Calculated properties

crystal & system & functional & remark & BE(O 1s) relative to E$_{vac}$ of the surface prior to adsorption (single-line experimental calibration) [eV] & O 1s binding energy shift relative to the substrate peak [eV] & O 1s BE shift from the substrate line (initial-state part only) [eV] & final-state (screening) contribution to the O 1s binding energy shift from the substrate line [eV] \\
\hline
hydroxylated ($\bar{1}$11) surface of monoclinic HfO$_2$ with 2.3 terminal and 2.3 bridging OH groups per nm² & O atom (in C2H6GaO; bonded to H and Ga, and to Hf of the surface) of the adsorbed product of the step O-GaEt2* + H2O → O-GaEt(OH)* + C2H6 (earlier: GaEt3 binds at O-H and loses Et as C2H6), surface coverage 0.76 nm⁻² & r²SCAN ΔSCF on r²SCAN+rVV10 geometries & its lab check passed, but had no case like this; the product may have lower forms & 537.18 & 1.98 & 0.79 & 1.19 \\
α-cristobalite SiO2(101) with 4.9 single silanols per nm² & surface O atom (bonded to H and Si, and to Y of the adsorbate; donating an H bond to O; 0.1 Å above the adsorbate-free surface's top heavy atom) beside intact adsorbed Y(EtCp)3, coverage 0.61 per nm² & r²SCAN ΔSCF on r²SCAN+rVV10 geometries & its lab check passed, but had no case like this & 538.61 & 0.64 & 0.68 & -0.04 \\